Simulation summary

The (001) surface of ZnIn2SnAs4 in I-42m (ending in half a plane of In over 2 As, from the bulk band edges) was studied in DFT-HSE06, where its ionization energy equals 4.73 eV.
Within DFT-r2SCAN, the Au₂HfAl (110) surface in #225 (terminated by Au₂HfAl over Au₂HfAl) is found to have a surface relaxation Δz of the outer Au atoms (relative to the slab center, outward positive) of 0.12 angstrom, a surface relaxation Δz of the outer Hf atoms (relative to the slab center, outward positive) of -0.12 angstrom and a surface relaxation Δz of the outer Al atoms (relative to the slab center, outward positive) of -0.03 angstrom.
Within DFT-HSE06, beryllium substituting for boron neighboring a nitrogen-site vacancy in BN (boron nitride) in #216 (remark: v_N can rearrange into a lower defect) is found to have a binding energy of the complex (positive means attraction) for E_F at the VBM of 2.52 eV, a binding energy of the complex (positive means attraction) for E_F at midgap of 1.43 eV and a binding energy of the complex (positive means attraction) for neutral pair from neutral constituents of 6.09 eV.
the cubic Laves phase LaIr₂ (100) surface (terminated by half a plane of Ir over La) was studied in DFT-r2SCAN, where its specific surface energy equals 1.79 J/m2.
A tin self-interstitial in thoreaulite (SnTa₂O₆) was studied in r²SCAN with HSE06 band edges (remark: further charges may be stable), where its luminescence band width at room temperature for capture of an electron by the defect with charge +3 equals 0.42 eV.
Within DFT-r2SCAN, the triclinic CaGe₂O₅ (110) surface (terminated by 2 O over O, from the bulk band edges) is found to have an E_vac − E_CBM of 3.74 eV.
Within DFT-r2SCAN, a neutral zirconium-site vacancy in ZrTi₃N₄ in #221 (Zr-rich chemical potentials) is found to have an E_f of 3.28 eV.
Be on Ga's site next to a vacancy of As in zinc-blende GaAs in F-43m was studied in DFT-HSE06 (remark: the host may rearrange around Be_Ga–v_As(-2)), where its trap level E_t − E_v (0/-2) equals 1.13 eV and its trap depth E_c − E_t (0/-2) equals 0.22 eV.